First-principles data

hydroxylated β-Ga₂O₃(010) with 5.8 μ1-OH and 5.8 μ-OH per nm², etch step *Ga + *OH + HI(g) → *Ga-I + H2O(g) (HI turning OH into H2O), simulation box with 1.37 nm² in-plane area | r2SCAN+rVV10 | highest occupied level of the slab relative to the vacuum level before reaction: -6.92 eV | E_LUMO − E_vac of the slab before reaction: -3.52 eV | slab HOMO energy vs. vacuum after reaction, with any gas-phase product removed: -6.34 eV | bottom of the slab's unoccupied states relative to vacuum at the end of the step, with any evolved gas removed: -4.05 eV
surface reaction CH₂N_ads → CH₂_ads + N_ads on RuAl(110), Al/Ru termination | harmonic transition-state theory on r2SCAN+rVV10//rev-vdW-DF2 (remark: the same calculation in rev-vdW-DF2 missed its lab check on barriers; the slab's lower magnetic state isn't used) | decadic logarithm of the forward rate coefficient in s⁻¹ at 200 °C: -3.2 | decadic logarithm of the forward rate coefficient in s⁻¹ at 300 °C: -0.3 | decadic logarithm of the forward rate coefficient in s⁻¹ at 400 °C: 1.8 | log10 of the backward rate constant in site⁻¹ s⁻¹ at 300 °C and unit coverages: -2.7